DFT results

crystal & symmetry & system & method & remark & result \\
\hline
IrO2 & P42/mnm & La on Ir's site, rich limits set by the pure elements or spontaneous vacancies, ignoring other compounds & r2SCAN & not checked against measurements & La impurity formation energy in the Ir-rich limit, referenced to bulk La -3.66 eV; La impurity formation energy in the O-rich limit, referenced to bulk La -6.52 eV \\
Si–H bond cleavage in the silicon cluster model Si(SiH$_{3}$)$_{2}$(OH)-H by NH$_{2}$O⁻ in aqueous solution & - & with 3 extra explicit water molecules and 1 M etchant, via an associative route & B3LYP-D4/C-PCM & this method missed its lab check & ΔG at 25 °C from the lower to the upper of the two points defining the ωB97M-V barrier 68.9 kJ/mol \\